formula  space group  case  functional  remark  result
gas-phase reaction AlCl3 + HF → AlFCl2 + HCl  -  -  ωB97M(2)//PBE0-D3(BJ)  not checked against measurements; the saddle lies below the separated products; the reactants first form a complex; the barrier from the reactants' complex may be much higher  enthalpy of activation, ΔH‡, at T = 298 K for a single step, with separated reactants as the zero of enthalpy -36.4 kJ mol⁻¹
ClF3 on Ru(0001)-(1×1)-H with H in fcc hollow sites  -  coverage 0.99 per nm², reacted: split into F2Cl (on Ru) and F (on Ru), 1 Cl-F bond opened  rev-vdW-DF2  not checked against measurements; other products may be lower  reactive adsorption energy E_ads vs. gas-phase adsorbate (more negative = stronger binding) -2.65 eV
gas-phase dissociation CrMe → Cr + CH3  -  -  ωB97M-V//ωB97X-D3(BJ)  not checked against measurements  BDE at 0 K 1.98 eV
formation of Si(SiH3)3(OP(O)(OH)2) and HCl from H3PO4 and SiCl(SiH3)3 in water  -  undissociated molecules at 1 mol/L in pure water, no explicit solvent  LC-ωPBE-D3(BJ)/SMD//B3LYP-D4  checked against only a few measurements  Gibbs free energy of reaction at 25 °C 19.0 kJ mol⁻¹
reaction Al(N(CH3)2)(EtCp)* → Al(EtCp)* + N(CH3)2* on Al-terminated RuAl(100)  -  -  RPBE//rev-vdW-DF2  -  energy barrier for the surface reaction from the adsorbed initial state 0.57 eV
bare Cu(111)  -  reaction Ru(tmm)(CO)3 → Ru(tmm)(CO)2* + CO* (Ru(tmm)(CO)3 = tricarbonyl(trimethylenemethane)ruthenium) at a full inhibitor layer of hexafluoroacetylacetone (enol) (bound by Hhfac → C5HO2F6* + ½ H2; 2.7 per nm²), less one molecule per cell,, 1.48 nm² cell, gas at 10 Pa  transition-state theory on rev-vdW-DF2//r2SCAN+rVV10  not checked against measurements; the inhibitors move aside, over an unknown barrier; the product can fall back, so it assumes a further step that takes 1 s; with estimated vibrations  log10 of the site-normalised net rate (s⁻¹) at 150 °C, parallel reactions not considered -3.9; log10 of the site-normalised net rate (s⁻¹) at 250 °C, parallel reactions not considered -5.7; log10 of the site-normalised net rate (s⁻¹) at 350 °C, parallel reactions not considered -6.9
(100)-(2×1) Si0.5Ge0.5 with one H on each dimer atom  -  etch step (*Ge)2(*SiH)GeH + H2O(g) + H2O(g) → (*Ge)2(*SiH)Ge(OH) + H2(g) + H2O(g) (H2O replacing H, with a second H2O as the proton's relay), 1.22 nm² cell  r2SCAN+rVV10  one random arrangement of the alloy  r(Ge-O) at the TS, bond formed 1.94 Å; r(O-H) at the TS, bond formed 1.15 Å; H-H distance at the transition state (a bond that the reaction forms) 1.11 Å; O-H distance at the transition state, a bond that the reaction breaks, shorter of two 1.15 Å; O-H distance at the transition state, a bond that the reaction breaks, longer of two 1.27 Å; r(Ge-H) at the TS, bond broken 1.84 Å
tetragonal BaTiO3  P4mm  Si in an interstitial position, with the pure elements as reservoirs  r2SCAN with HSE06 band edges  the perfect host is probably unstable at 0 K; a lower state may be missing; not checked against measurements  formation energy (EF = Eg/2) -1.48 eV; defect charge state q (EF at midgap) 4 e
TiCl4 adsorbed on the bare (111) facet of Al  -  coverage 0.91 per nm², intact  rev-vdW-DF2  -  shortest Ti_ads–Al_surf bond distance 2.65 Å
gas-phase dissociative electron attachment e⁻ + ReO2Me → Re(O)Me⁻ + O  -  -  CCSD(T)//ωB97X-D3(BJ)  not checked against measurements; some of this molecule's thresholds have a large triples correction; a ground state's spin is unsure  Eth (thermochemical, 0 K) 5.81 eV
O vacancy with added H near the amorphous HfO2/amorphous InGaZn4O7 interface  -  0.1 Å into the amorphous InGaZn4O7 from interface 2  HISS  one site in one model; a lower structure may be missing; the passivant doesn't stay bonded at the defect; includes a wider rearrangement of the stack; its depth differs with its charge; not checked against measurements  energy released on binding a free H atom, with the Fermi level at the valence-band maximum of amorphous InGaZn4O7 6.18 eV; H binding energy with EF at midgap of a-InGaZn4O7 (free-atom reference, positive = bound) 4.48 eV; binding energy of H relative to a free H atom (positive if bound), Fermi level at the CBM of amorphous InGaZn4O7 2.79 eV
dissociative electron attachment to gas-phase PtI producing Pt⁻ and I  -  -  r2SCAN-D4//ωB97X-D3(BJ)  not checked against measurements; includes a large, rough spin-orbit shift  Eth (thermochemical, 0 K) 0.52 eV
rutile TiO2  P42/mnm  Ta incorporated on the Ti sublattice  DD-RSH-CAM  this method missed its lab check on levels  zero-phonon transition energy for hole capture by the q = 0 defect 3.40 eV; reorganisation energy λ for hole capture by a centre of charge 0 0.95 eV; mean phonon energy Eph for capture of a hole by the 0 charge state 84 meV; lower limit on the Huang–Rhys factor for hole capture by a center of charge 0 11.3; classical NMP hole-capture barrier (initial charge state 0) 1.59 eV; luminescence peak if a centre of charge 0 captures a hole radiatively 2.46 eV
gas-phase bond fission of ClO3F yielding ClO3 + F  -  -  PBE0-D3(BJ)//ωB97X-D3(BJ)  not checked against measurements  BDE at 0 K 2.65 eV
α-cristobalite SiO2(101) with 4.9 single silanols per nm²  -  band of the bend of OH bonded to Si (the lower in wavenumber of 2 such; one mode per cell) at the reacting site before the step O-H* + SiPh(OMe)3 → O-SiPh(OMe)2* + MeOH, 1.6 nm² cell  rev-vdW-DF2  such values missed their lab check in r2SCAN+rVV10  ν̃_harm 910 1/cm
Zr2Al2O7 (amorphous)  -  reaction Al-O + H2O → Al-OH + H-O of one molecule with one Al-O bond, at one 1.81 Å bond picked for a low transition state, with the attacked Al bonded to 5 O, and the leaving O to 1 Al and 2 Zr at angles of 101° and 125° to the bond, in the product  r2SCAN+rVV10  a learned potential made the glass; other bonds change too; the attacked bond doesn't fully break  r(Al_attacked–O_leaving) 1.94 Å; Al(attacked)–O(molecule) distance 1.93 Å; O(molecule)–H(transferred) distance 1.90 Å; distance between the leaving-group oxygen and the transferring hydrogen 0.98 Å